formula & space group & case & functional & remark & result \\
\hline
hafnium zirconium titanium oxide HfZrTi2O8 & I-4m2 & - & SevenNet-0 (machine-learned potential) & - & atomic volume 13 Å³/atom \\
HSnPO3 & - & two-dimensional crystal & SCAN & - & calculated band-gap energy 4.6 eV \\
ruthenium cobalt iridium silicide RuCoIrSi6 & I4mm & - & MACE-MPA-0 (machine-learned potential) & - & elastic modulus C44 62.84 GPa \\
SnTeO4 & Cmmm & under 10 GPa pressure & PBE+D3(BJ) & - & atomic volume 13 Å³/atom \\
Mg4As2Se & P4/mmm & - & DFT (LDA) & - & density of states within about 0.2 eV of the Fermi energy 0.408 states/eV per atom \\
lutetium cadmium aluminum carbide LuCdAlC2 & P-4m2 & - & optB88-vdW & - & hole eff. mass (directional harmonic avg.) 0.638 m0 \\
WSSe & P-6m2 & - & optB88-vdW & - & E_f -0.8 eV per atom \\
Zn2FeO3F & R-3c & - & DFT-r2SCAN & - & maximum local spin moment 3.960 μ_B \\
calcium zinc oxide Ca3ZnO4 & Pm-3m & - & MACE-MPA-0+D3(BJ) (machine-learned potential) & - & wavenumber of the lowest-lying optical phonon at the Brillouin zone centre (negative if imaginary) -116.0 cm-1 \\
PbSiPSb & R3m & - & LAK & doubtful: it includes the strain energy of another functional's geometry & E_f 0.0 eV per atom \\
intermetallic CoCuAl & P3m1 & - & DFT-PBEsol & - & bulk modulus K 151 GPa \\
Na2AgBi3S6 & C2/m & +0.5% biaxial strain in the (001) plane & DFT-r2SCAN & - & conduction-band effective mass 0.26 m0 \\
platinum palladium nickel silicide PtPd2Ni3Si3 & Pm & - & MACE-MPA-0 (machine-learned potential) & - & bulk modulus K 166 GPa \\
Hf2CP & R-3m & - & DFT-PBE & - & atomic volume 15 Å³/atom \\
sodium chromium oxide Na2CrO2 & Immm & - & optB88-vdW & doubtful: it includes the strain energy of another functional's geometry & E_f -1.6 eV per atom \\
intermetallic CoAl2 & P-3m1 & under 2 GPa pressure & DFT-PBEsol & - & atomic volume 13 Å³/atom \\
NbWMoSi6 & Imm2 & - & MACE-MPA-0 (machine-learned potential) & - & E_f -0.4 eV per atom \\
intermetallic Co3Ag3Sn2 & R3m & magnetic ordering: ferromagnetic & WC & - & total magnetic moment per atom 0.5 μB/atom \\
indium aluminum arsenide In4AlAs5 & R3m & - & DFT-PBEsol & doubtful: it includes the strain energy of another functional's geometry & E_f -0.2 eV per atom \\
Ge3C & P-4m2 & -1.2% biaxial strain in the (110) plane & GFN1-xTB (tight binding) & - & atomic volume 18 Å³/atom \\
barium yttrium tantalate & Fm-3m & +2% [110] uniaxial strain & PET-OMat-S (machine-learned potential) & - & energy difference ΔE with respect to the unstrained lattice 3.584 meV per atom; uniaxial tensile stress (negative in compression) 3.695 GPa \\
ScGaP2 & P3m1 & - & RPBE & - & calculated Eg^dir 1.582 eV \\
W3AgS3 & P63/m & - & PET-MAD-S 1.6 (machine-learned potential) & - & atomic volume 18 Å³/atom \\
tin carbide & P63mc & - & HSE06@PBE & - & calculated Eg^dir 1.659 eV \\